DFT results

With GGA-PBEsol, we obtain for Co2ZnSi (space group Fm-3m) a lattice constant a of 5.556 Å.